Computed values

We ran DFT-HSE06 on a defect pair of P replacing Si and Al replacing Si in sinoite (disilicon dinitride oxide) (in its lowest form at each charge) (remark: the supercell may bias an open shell's anisotropy; not checked against measurements) and found that its lowest principal value of the elastic dipole (positive if it expands the crystal) (charge +1, Fermi level at the valence band top) is -2.6 eV, its middle principal value of the elastic dipole (positive if it expands the crystal) (charge +1, Fermi level at the valence band top) is -0.2 eV and its highest principal value of the elastic dipole (positive if it expands the crystal) (charge +1, Fermi level at the valence band top) is 1.7 eV.
When a defect pair of a H interstitial and an Al monovacancy in AlAs (aluminium arsenide) (in its lowest form at each charge) is calculated with DD-r²SCAN (remark: the spin is unsure; not checked against measurements), the lowest principal value of the elastic dipole (positive if it expands the crystal) (charge 0) is -1.6 eV, the middle principal value of the elastic dipole (positive if it expands the crystal) (charge 0) is -1.0 eV and the highest principal value of the elastic dipole (positive if it expands the crystal) (charge 0) is 2.6 eV.
We ran DFT-HSE06 on a defect pair of a F monovacancy and La replacing Ca in fluorite calcium difluoride (in its lowest form at each charge) (remark: the supercell may bias an open shell's anisotropy; not checked against measurements) and found that its lowest principal value of the elastic dipole (positive if it expands the crystal) (charge -1, Fermi level at the valence band top) is 9.8 eV, its middle principal value of the elastic dipole (positive if it expands the crystal) (charge -1, Fermi level at the valence band top) is 10.0 eV and its highest principal value of the elastic dipole (positive if it expands the crystal) (charge -1, Fermi level at the valence band top) is 10.5 eV.
When a defect pair of Nb replacing Hf and N replacing O in monoclinic hafnium dioxide (in its lowest form at each charge) is calculated with DFT-HSE06 (remark: not checked against measurements), the lowest principal value of the elastic dipole (positive if it expands the crystal) (charge 0) is -5.7 eV, the middle principal value of the elastic dipole (positive if it expands the crystal) (charge 0) is -3.2 eV and the highest principal value of the elastic dipole (positive if it expands the crystal) (charge 0) is -1.7 eV.
When a defect pair of S replacing O and Hf replacing Si in quartz (silicon dioxide) (P3<sub>2</sub>21) (in its lowest form at each charge) is calculated with DFT-HSE06 (remark: not checked against measurements), the lowest principal value of the elastic dipole (positive if it expands the crystal) (charge 0) is 2.8 eV, the middle principal value of the elastic dipole (positive if it expands the crystal) (charge 0) is 8.7 eV and the highest principal value of the elastic dipole (positive if it expands the crystal) (charge 0) is 15.7 eV.
We ran DD-r²SCAN on a defect pair of antisite Si on the C sublattice and Mg replacing Si in 4H-carborundum (in its lowest form at each charge) (remark: not checked against measurements) and found that its lowest principal value of the elastic dipole (positive if it expands the crystal) (charge +3, Fermi level at the valence band top) is 6.6 eV, its middle principal value of the elastic dipole (positive if it expands the crystal) (charge +3, Fermi level at the valence band top) is 10.6 eV and its highest principal value of the elastic dipole (positive if it expands the crystal) (charge +3, Fermi level at the valence band top) is 29.0 eV.
When Be on Ga's site next to Fe on Ga's site in wurtzite GaN (P63mc) (in its lowest form at each charge) is calculated with DFT-HSE06 (remark: not checked against measurements), the lowest principal value of the elastic dipole (positive if it expands the crystal) (charge -1, Fermi level at the valence band top) is -8.3 eV, the middle principal value of the elastic dipole (positive if it expands the crystal) (charge -1, Fermi level at the valence band top) is -8.1 eV and the highest principal value of the elastic dipole (positive if it expands the crystal) (charge -1, Fermi level at the valence band top) is -6.2 eV.
When a C interstitial in α-aluminium oxide (R-3c) (in its lowest form at each charge) is calculated with DD-r²SCAN (remark: not checked against measurements), the lowest principal value of the elastic dipole (positive if it expands the crystal) (charge 0) is 14.5 eV, the middle principal value of the elastic dipole (positive if it expands the crystal) (charge 0) is 16.6 eV and the highest principal value of the elastic dipole (positive if it expands the crystal) (charge 0) is 29.1 eV.
When a defect pair of a substitutional As atom and a substitutional Al atom in Ge (germanium) (in its lowest form at each charge) is calculated with DFT-HSE06, the lowest principal value of the elastic dipole (positive if it expands the crystal) (charge 0) is 0.8 eV, the middle principal value of the elastic dipole (positive if it expands the crystal) (charge 0) is 1.4 eV and the highest principal value of the elastic dipole (positive if it expands the crystal) (charge 0) is 1.4 eV.
We ran DFT-r2SCAN on a Br interstitial in anatase titania (in the lowest form on its migration path) (remark: not checked against measurements) and found that its lowest principal value of the elastic dipole (positive if it expands the crystal) (charge -1, Fermi level at the valence band top) is 11.7 eV, its middle principal value of the elastic dipole (positive if it expands the crystal) (charge -1, Fermi level at the valence band top) is 26.7 eV and its highest principal value of the elastic dipole (positive if it expands the crystal) (charge -1, Fermi level at the valence band top) is 28.5 eV.
We ran DD-r²SCAN on a defect pair of N replacing O and Mg replacing Al in rhombohedral perovskite lanthanum aluminum oxide (in its lowest form at each charge) (remark: rough, as the host's stress is far from linear; not checked against measurements) and found that its lowest principal value of the elastic dipole (positive if it expands the crystal) (charge +2, Fermi level at the valence band top) is 13.0 eV, its middle principal value of the elastic dipole (positive if it expands the crystal) (charge +2, Fermi level at the valence band top) is 18.5 eV and its highest principal value of the elastic dipole (positive if it expands the crystal) (charge +2, Fermi level at the valence band top) is 37.4 eV.
When a defect pair of Sr replacing Zr and F replacing O in monoclinic zirconium oxide (P2<sub>1</sub>/c) (in its lowest form at each charge) is calculated with DFT-HSE06 (remark: not checked against measurements), the lowest principal value of the elastic dipole (positive if it expands the crystal) (charge -1, Fermi level at the valence band top) is 11.4 eV, the middle principal value of the elastic dipole (positive if it expands the crystal) (charge -1, Fermi level at the valence band top) is 15.7 eV and the highest principal value of the elastic dipole (positive if it expands the crystal) (charge -1, Fermi level at the valence band top) is 23.1 eV.